DFT results

Task: estimate the DFT-PBE result for CdZnW2O8 (cadmium zinc tungsten oxide) [No. 3].
Answer: electron effective mass 1.64 m_e

Q: What does AM05 give for Pb5 S1 Te4 [No. 139] (+2% equibiaxial strain in (001), other strain components zero)?
A: The electron effective mass is 0.19 m_e.

Q: What does DFT-r2SCAN give for Ag5 Cl2 P1 S4 [No. 38]?
A: The electron effective mass is 0.26 m_e.

Task: estimate the DFT-PBEsol result for HfTi3O8 (hafnium titanium oxide) [No. 65] (remark: doubtful).
Answer: electron effective mass 1.00 m_e

Q: What does DFT-PBEsol give for a 2D sheet of WMoTe4 (tungsten molybdenum telluride) (under an in-plane biaxial strain of -2%) (remark: doubtful)?
A: The electron effective mass is 1.02 m_e.

Q: What does rev-vdW-DF2 give for Ge2As2Te5 [P-3m1] (+1.6% biaxial strain in the (0001) plane, other dimensions held) (remark: doubtful: the gap is so narrow that the bands may be inverted)?
A: The electron effective mass is 0.07 m_e.

Task: estimate the PBE+rVV10L result for cubic cesium antimonide (uniaxially strained by -3% along [110]).
Answer: electron effective mass 0.15 m_e

Task: estimate the vdW-DF2 result for a 2D sheet of tin dioxide (-1% in-plane uniaxial strain perpendicular to the shortest lattice vector).
Answer: electron effective mass 0.35 m_e

Q: What does DFT-PBEsol give for rock-salt barium selenide [No. 225] (uniaxially strained by +3.6% along [111])?
A: The electron effective mass is 0.40 m_e.

Q: What does DFT-PBE give for BiIn3O6 [R3] (+2.4% biaxial strain in the (11-20) plane)?
A: The electron effective mass is 0.99 m_e.

Task: estimate the DFT-PBE result for CdZn3Te4 (cadmium zinc telluride) [No. 8] (under 12 GPa).
Answer: electron effective mass 0.24 m_e

Q: What does PBEsol+U give for SrBaHf2O6 (strontium barium hafnium oxide) [No. 65] (lattice parameters set to SrBaTi2O6 values)?
A: The electron effective mass is 0.44 m_e.

Task: estimate the WC result for YSc3In2N6 (yttrium scandium indium nitride) [No. 8] (uniaxially strained by -2.25% along [100]).
Answer: electron effective mass 0.36 m_e

Q: What does DFT-PBEsol give for PbZnO2 [P4/nmm] (remark: doubtful: the gap is so narrow that the bands may be inverted)?
A: The electron effective mass is 0.25 m_e.

Task: estimate the DFT-r2SCAN result for PbSrSn2O6 (lead strontium tin oxide) [No. 25].
Answer: electron effective mass 0.27 m_e

Q: What does DFT-PBE give for Hf2 N4 Si1 [No. 9]?
A: The electron effective mass is 1.44 m_e.

Q: What does PBE+D3(BJ) give for S1 Te1 Zn2 [No. 156] (biaxially strained by -2.25% in the (11-20) plane) (remark: doubtful: the gap is so narrow that the bands may be inverted)?
A: The electron effective mass is 0.15 m_e.

Q: What does DFT-PBEsol give for MgCdZn8Se10 [P3m1] (+3% biaxial strain in the (10-10) plane)?
A: The electron effective mass is 0.09 m_e.

Task: estimate the r2SCAN+rVV10 result for Ba4SnZr5O15 [Cmmm].
Answer: electron effective mass 0.88 m_e

Task: estimate the DFT-PBEsol result for WO3 [P4/nmm] (+0.75% biaxial strain in the (001) plane) (remark: doubtful).
Answer: electron effective mass 0.24 m_e
In the lab, unstrained WO3 (P21/c) shows an electron mass of 0.9 m_e (298 K, approximate value).

Q: What does DFT-PBEsol give for LiCu3Al4O8 (lithium copper aluminum oxide) [No. 5] (biaxially strained by -1.5% in the (010) plane)?
A: The electron effective mass is 0.63 m_e.

Task: estimate the optB88-vdW result for MgZn3Te4 (magnesium zinc telluride) [No. 156].
Answer: electron effective mass 0.09 m_e

Q: What does DFT-r2SCAN give for Pb2SnHf3O9 (lead tin hafnium oxide) [No. 164]?
A: The electron effective mass is 0.29 m_e.

Task: estimate the DFT (LDA) result for Na2Zn3Te4 (sodium zinc telluride) [No. 215] (+1% equibiaxial strain in (111), other strain components zero).
Answer: electron effective mass 0.09 m_e